Computed values

amorphous Al₂O₃ with 7.2 OH groups/nm², O atom (bonded to C and Hf, and to Al of the surface) of intact adsorbed Hf(OEt)4, 0.45 nm⁻² coverage by HSE06 ΔSCF on r2SCAN+rVV10 geometries (remark: its lab check passed, but had no case like this; one small patch, and a learned potential made the glass; the surface is metastable, as it has a lower form; a bond of the surface opens) => O 1s core-level binding energy (CLBE, from the surface's pre-adsorption vacuum level, aligned to one measured peak) 536.18 eV, O 1s CLS relative to the substrate component 0.19 eV
aminated m-HfO₂(001) with 3.8 bridging NH₂/nm² and 3.8 bridging OH/nm², surface O atom (bonded to H and 2 Hf; accepting an H bond from O, donating an H bond to O; 0.4 Å below the adsorbate-free surface's top heavy atom) beside reacted hexafluoroacetylacetone (enol) (split into C5HF6O2 (on Hf) and H (on O)), 0.95 nm⁻² coverage by HSE06 ΔSCF on r2SCAN+rVV10 geometries (remark: its lab check passed, but had no case like this; the surface is metastable, as it has a lower form; other products may be lower) => O 1s core-level binding energy (CLBE, from the surface's pre-adsorption vacuum level, aligned to one measured peak) 535.91 eV, O 1s CLS relative to the substrate component 1.21 eV
α-cristobalite SiO2(101) with 4.9 OCH3 per nm², surface O atom (bonded to Si, and to B of the adsorbate; 1.2 Å below the adsorbate-free surface's top heavy atom) beside reacted BCl3 (split into BCl2 (on O) and CH3Cl (with CH3 from the slab, with no bond to the surface)), coverage 0.61 per nm² by PBEsol ΔSCF on r2SCAN+rVV10 geometries (remark: its lab check passed, but had no case like this; other products may be lower) => O 1s core-level binding energy (CLBE, from the surface's pre-adsorption vacuum level, aligned to one measured peak) 537.52 eV, O 1s CLS relative to the substrate component 0.66 eV
hydroxyl-terminated wurtzite ZnO(0001) with bridging OH at a surface density of 5.6 nm⁻², surface O atom (bonded to H and 2 Zn; 0.2 Å above the adsorbate-free surface's top heavy atom) beside intact adsorbed SiMe2(NMe2)2, 0.92 nm⁻² coverage by PBEsol ΔSCF on r2SCAN+rVV10 geometries (remark: its lab check passed, but had no case like this; the slab has an unscreened polarization field; the slab's own field lowers the top's lines by roughly 0.2 eV against the substrate's; a bond of the surface opens) => O 1s core-level binding energy (CLBE, from the surface's pre-adsorption vacuum level, aligned to one measured peak) 533.97 eV, O 1s CLS relative to the substrate component 0.44 eV